When the Cs$_{4}$CrTe$_{4}$ (1 1 0) surface (I$\bar{4}$2m, #121) (5.3 Å thick film) is calculated with PBEsol, the surface formation energy is 0.21 J m-2. We ran HSE06 on the silver tantalate (1 0 1) surface (P4/mbm, #127) (9.6 Å thick film) and found that its mean NN distance is 1.972 Å, its film thickness t from the outermost nuclear positions is 10.13 Å and its shortest interatomic distance is 1.825 Å. We ran r2SCAN on a Mg$_{Si}$ center in tetragonal silicon disulfide (I$\bar{4}$2d, #122) (1 in every 8 substituted) and found that its total magnetic moment per cell is 1.999 μB and its largest single-site spin moment (m$_{max}$) is 0.210 μB. When a S$_{C}$ center in Zr$_{4}$CN$_{3}$ (P4/mmm, #123) (1 in every 4 substituted) is calculated with SOGGA11, the substitution energy E$_{sub}$ is 0.79 eV. When the (11-20) surface of Ta2WMoP4 (P-6m2) (8.1 Å film) is calculated with LDA (remark: doubtful: it includes the strain energy of another functional's geometry), the surface formation energy is 2.82 J m-2. When the (10-10) surface of LaPt2PdSi2 (P-3m1) (10.9 Å film) is calculated with r2SCAN, the D(E) averaged from about 0.2 eV below to about 0.2 eV above E$_{F}$ is 0.431 states/eV per atom. We ran PBEsol+DMFT on the TiV$_{2}$WN$_{2}$ (0 1 0) surface (Imm2, #44) (4.2 Å thick film) and found that its largest persistent d-electron local moment in the paramagnet is 0.281 μB, its largest unscreened (instantaneous) d-shell local moment is 1.854 μB and its effective mass enhancement is 1.301. We ran sX-LDA on a (100)-oriented slab of TlHF$_{2}$ (around 9 Å in thickness, indices relative to the ordered structure's axes, outermost F exchanged for Br) and found that its EA is 4.84 eV. When Zn substituting for Ga (next to 4 Sb) in Ga3Al2As2Sb3 (I-4m2) (1 in 9) is calculated with r2SCAN, the calculated largest gap near E$_{F}$ is 0.522 eV and the calculated energy gap between occupied and unoccupied states is 0.000 eV. When the RhCo$_{8}$ (1 0 0) surface (I4/mmm, #139) (14.9 Å thick film) is calculated with HSE06, the calculated band gap is 0.00 eV. We ran mBJ on Cs2Te3 (Cmc21) and found that its electron band mass is 0.44 mₑ. When the TiRhP (10$\bar{1}$0) surface (P$\bar{6}$2m, #189) (21.5 Å thick film) is calculated with vdW-DF-cx, the D(E) averaged from about 0.2 eV below to about 0.2 eV above E$_{F}$ is 0.738 states/eV per atom. When La$_{2}$YSc (Cm, #8) is calculated with r2SCAN, the D(E) averaged from about 0.4 eV below to about 0.4 eV above E$_{F}$ is 1.345 states/eV per atom. When CaY$_{2}$O$_{4}$ (Cmcm, #63) is calculated with PBEsol, the electron band mass is 0.81 mₑ. We ran HSE06 on the Fe$_{5}$Ir (1 0 0) surface (Cmmm, #65) (4.0 Å thick film) (remark: doubtful: it includes the strain energy of another functional's geometry) and found that its surface formation energy is 2.28 J m-2. We ran r2SCAN on the Sc$_{4}$FeCo$_{3}$ (1 0 0) surface (I4/mmm, #139) (8.7 Å thick film) and found that its electron work function is 4.02 eV. When the (11-20) surface of LaScO3 (P-6m2) (17.8 Å film) is calculated with mBEEF (remark: doubtful: it includes the strain energy of another functional's geometry), the surface formation energy is 1.61 J m-2. When the (110) surface of Sn4BiTe5 (I4/m) (7.0 Å film) is calculated with PBEsol, the surface formation energy is 0.31 J m-2. We ran PET-MAD-S 1.6 (machine-learned potential) on Cs$_{2}$KIrH$_{6}$ (Fm$\bar{3}$m, #225) (remark: without LO-TO splitting) and found that its top zone-centre optical mode is 1942 cm^-1. We ran PBEsol+DMFT on a Fe$_{Si}$ center in Hf$_{5}$Si$_{3}$ (P6$_{3}$/mcm, #193) (doped with 8.33% iron) and found that its largest persistent d-electron local moment in the paramagnet is 0.884 μB and its largest unscreened (instantaneous) d-shell local moment is 2.006 μB. When a Be$_{Ge}$ center in GeBi$_{2}$Te$_{4}$ (R$\bar{3}$m, #166) (1 in every 4 substituted) is calculated with SevenNet-l3i5 (machine-learned potential) (remark: doubtful: it includes the strain energy of another functional's geometry), the substitution energy E$_{sub}$ is 0.33 eV. We ran MS1 on the Zr$_{2}$AuGe$_{2}$ (1 0 0) surface (P4/mbm, #127) (10.2 Å thick film) and found that its electron work function is 3.52 eV. When a neutral V$_{Al}$ center (3-fold site) in Ba$_{4}$SrGaAl$_{5}$ (P$\bar{6}$m2, #187) (periodic cell with 33 atoms) is calculated with r2SCAN+D4, the D(E) averaged from about 0.4 eV below to about 0.4 eV above E$_{F}$ is 0.623 states/eV per atom. When a neutral Al$_{Zr}$ center in Zr$_{3}$CoPtNiAl$_{3}$ (P3, #143) (periodic cell with 27 atoms) is calculated with PBEsol, the D(E) averaged from about 0.4 eV below to about 0.4 eV above E$_{F}$ is 0.515 states/eV per atom. We ran r2SCAN on the (111) surface of Mg2Sc6O (Fm-3m) (10.4 Å film) and found that its mean NN distance is 2.432 Å, its film thickness t from the outermost nuclear positions is 7.885 Å and its shortest interatomic distance is 2.184 Å. We ran optB88-vdW on the (100) surface of AuInTe2 (P21) (6.8 Å film) and found that its VBM depth below vacuum is 5.55 eV. We ran rVV10 on a Sn$_{Nb}$ center in NbVO$_{5}$ (C2/m, #12) (1 in every 6 substituted) and found that its substitution energy E$_{sub}$ is 6.10 eV. We ran GAM on the Ag$_{2}$Au$_{2}$AsF (0 1 0) surface (Fdd2, #43) (7.1 Å thick film) and found that its calculated band gap is 0.49 eV. We ran PBEsol on a (001) film of PtCu4 (about 7 Å thick, with Ag for the outermost Cu) and found that its electron work function is 4.91 eV. When La$_{3}$Pd$_{2}$Si$_{2}$N$_{3}$ (I4/mmm, #139) is calculated with HSEsol, the D(E) averaged from about 0.4 eV below to about 0.4 eV above E$_{F}$ is 0.269 states/eV per atom. When a neutral V$_{Cu}$ center (12-fold site) in AuCu$_{2}$ (P6$_{3}$/mmc, #194) (36-atom supercell, Cu-rich conditions) is calculated with r2SCAN, the formation enthalpy is 0.44 eV. We ran GAM on a Cd$_{Ga}$ center (14-fold site) in Ru$_{3}$PtGa$_{4}$ (R$\bar{3}$m, #166) (1 in every 16 substituted) (remark: doubtful: it includes the strain energy of another functional's geometry) and found that its substitution energy E$_{sub}$ is 2.35 eV.